First-principles data

rev-vdW-DF2 run on (CH3)3CNH2 adsorbed on Mo(110) precovered with 2.9 (CH3)3CN per nm², 1.75 nm² cell (remark: this method missed its lab check on clean surfaces; the clean surface's cell may differ in width) finished: adsorption energy penalty vs. the clean surface (positive = weaker binding) = 0.93 eV